| compound | space group | case | method | remark | ΔE$_f$ [eV] |
|---|---|---|---|---|---|
| zinc-blende GaSb | F-43m | neutral Ga-on-Sb antisite, 32-atom cell, Sb-rich | PET-MAD-S 1.6 (machine-learned potential) | - | 1.6 |
| ThMn12-type Be$_{12}$Ti | - | neutral vacant Be site (VBe) (14-fold site), Be-rich limit, 52-atom supercell | LAK | doubtful: it includes the strain energy of another functional's geometry | 1.7 |
| TiTaNbC$_3$ | P3m1 | neutral Ti-on-Nb antisite defect (TiNb), 24-atom cell, μ$_i$ = μ$_i$(pure element) | PET-OMat-S (machine-learned potential) | - | -0.8 |
| Si$_4$Ge$_3$Sn | P3m1 | neutral Ge interstitial (Ge$_\text{i}$), 32-atom cell, μ$_i$ = μ$_i$(pure element) | r2SCAN | doubtful: it includes the strain energy of another functional's geometry | 2.9 |
| Hf$_3$Zr$_3$Al$_2$N$_2$ | Amm2 | neutral Hf-on-Zr antisite defect (HfZr) (14-fold site), 30-atom cell, μ$_i$ = μ$_i$(pure element) | PBEsol | - | 0.0 |
| NbMoSSe$_3$ | P3m1 | neutral Mo-on-Nb antisite defect (MoNb), 24-atom cell, μ$_i$ = μ$_i$(pure element) | PET-OMat-S (machine-learned potential) | doubtful: it includes the strain energy of another functional's geometry | 0.3 |
| Ta$_2$Nb$_3$N$_5$ | P$\bar{6}$m2 | neutral vacant N site (VN) (site 1 of 3), 40-atom cell, μ$_i$ = μ$_i$(pure element) | r2SCAN | - | 5.1 |
| Bi$_2$Sb$_2$SeTe$_5$ | - | neutral vacant Te site (VTe) (next to 2 Bi and 1 Sb) in a sheet, 20-atom cell, μ$_i$ = μ$_i$(pure element) | r2SCAN+rVV10 | doubtful: it includes the strain energy of another functional's geometry | 1.4 |
| fluorite-type CoSi2 | Fm-3m | neutral Si-on-Co antisite, 24-atom cell, Si-rich | LDA | - | 0.7 |
| Hf3S2Se2Te2 | - | neutral Hf vacancy (next to 1 S, 3 Se and 2 Te) in a sheet, 27-atom cell, from the pure elements | PBE | doubtful: it includes the strain energy of another functional's geometry | 5.5 |
| SnSi$_2$ | I4/mmm | neutral vacant Si site (VSi), Sn-rich limit, 27-atom supercell | PBEsol | - | 0.6 |
| Ge$_3$Si$_3$N$_8$ | Pm | neutral vacant N site (VN) (site 7 of 8), 28-atom cell, μ$_i$ = μ$_i$(pure element) | PBE | doubtful: it includes the strain energy of another functional's geometry | 1.9 |
| 2H-tungsten(IV) selenide | - | neutral vacant W site (VW), Se-rich limit, 24-atom supercell | SevenNet-0 (machine-learned potential) | doubtful: it includes the strain energy of another functional's geometry | 0.9 |
| HfTiW$_4$ | F$\bar{4}$3m | neutral vacant Ti site (VTi), 24-atom cell, μ$_i$ = μ$_i$(pure element) | AM05 | doubtful: it includes the strain energy of another functional's geometry | 6.2 |
| Ba2LiOsO6 | Fm-3m | neutral H interstitial, 30-atom cell, from the pure elements | SevenNet-l3i5 (machine-learned potential) | - | -0.5 |
| CdHg$_2$Te$_3$ | P3m1 | neutral vacant Te site (VTe) (next to 1 Cd and 3 Hg), 24-atom cell, μ$_i$ = μ$_i$(pure element) | PET-OMAD-S (machine-learned potential) | - | 1.4 |